silicon dioxide (C2), -2.4% biaxial strain in the (010) plane
functional: HISS
calculated electronic band gap: 8.57 eV
expt.: unstrained SiO2 (amorphous, fused silica): band gap = 9.0 eV (298 K)

AlSeCl7 (P1), at 2 GPa
functional: r2SCAN+D3(BJ)
frequency of the lowest Γ-point optical mode (negative values denote imaginary frequencies): 54.33 cm⁻¹

WNbMo3 (R3m)
functional: r²SCAN
300 K lattice-scattering resistivity in the basal plane: 5.383 μΩ-cm
phonon-limited resistivity along the c axis at 300 K: 4.789 μΩ-cm
EPC constant λ: 0.258
electron mean free path at 300 K: 17.61 nm

CdZn4SSe4 (R3m)
functional: PBEsol
remark: doubtful: two programs disagree under PBEsol
lattice thermal conductivity parallel to c (300 K): 4.319 W/m-K

Ti4GaSiN2 (P-6m2)
functional: MS2
remark: doubtful: it includes the strain energy of another functional's geometry
E_form: -1.25 eV/atom

rocksalt barium monoxide (Fm-3m), +3% shear strain between [001] and [110]
functional: HSE06
calculated minimum vertical band gap: 3.325 eV
E_strain: 2.055 meV per atom
σ_shear: 1.113 GPa
expt.: unstrained BaO (NaCl type, Fm-3m): smallest direct gap = 3.98 eV (single crystal, 2 K, direct gap at X point)

WC-type molybdenum phosphide, +4.5% shear strain between [0001] and [11-20]
functional: r²SCAN
mean NN distance: 2.408 Å
minimum first-shell coordination distance d_min of Mo: 2.408 Å
distance from Mo to its farthest first-shell neighbor: 2.502 Å

PtRh3 (Cmmm), on the lattice of PtPd3
functional: optPBE-vdW
calculated electronic band gap: 0.00 eV

Mo2In3Sb (Fmm2)
functional: HSE06
volume: 21.1 A^3/atom

Sr2LaTaO6 (C2/m)
functional: MACE-MPA-0 (machine-learned potential)
incompressibility: 121 GPa

Sr3PBr3 (Pm-3m)
functional: PBEsol+D3(BJ)-ATM
CBM effective mass: 0.36 m₀

ScCuS2 (P-421m)
functional: PBEsol
E_form: -1.33 eV/atom

CaMg2NBi (P4/mmm)
functional: LDA
volume: 18.2 A^3/atom

InGaAl2P4 (Pmm2)
functional: r²SCAN
cell length a: 3.939 Å
length of lattice vector b: 7.903 Å
c-axis lattice parameter: 5.563 Å
volumetric mass density: 3.475 g/cm3
mean NN distance: 2.388 Å

SrSnS2 (Cm)
functional: PET-MAD-S 1.6 (machine-learned potential)
remark: without LO-TO splitting
maximum zone-center phonon frequency (no LO-TO splitting): 213 cm⁻¹

CdZnTe2 (Pmm2)
functional: HISS
calculated minimum vertical band gap: 2.146 eV

Ca2O2BrCl (C2/m)
functional: r2SCAN+D3(BJ)
orientationally averaged effective hole mass (harmonic average): 2.626 m₀
highest Γ-point phonon frequency of the simulation cell: 888.4 cm⁻¹
E_mix (ref. CaOCl and CaOBr, both C2/m): -1.038 meV per atom

In2GaAl2N5 (I-4m2)
functional: r2SCAN+D3(BJ)-ATM
calculated electronic band gap: 1.41 eV

delafossite copper(I) aluminate (R-3m), +3% biaxial strain in the (10-10) plane
functional: HISS
calculated electronic band gap: 4.00 eV

Ba4AsTe2I (I4/mmm)
functional: PBEsol
calculated electronic band gap: 0.61 eV

ZrFeRhGa (F-43m)
functional: r²SCAN
cell length a: 6.152 Å
volumetric mass density: 9.120 g/cm3
mean NN distance: 2.664 Å
minimum first-shell coordination distance d_min of Zr: 2.664 Å
distance from Zr to its farthest first-shell neighbor: 2.664 Å

Li2TiN2 (P-3m1), +1.2% uniaxial strain along [1-100]
functional: LDA
calculated electronic band gap: 0.80 eV

TiPdSi (P63mc)
functional: PBEsol
volume: 14.8 A^3/atom

Ti6Sn2O (Fm-3m)
functional: r²SCAN
mean density of states in a window of roughly ±0.2 eV centred on E_F: 1.231 states/eV per atom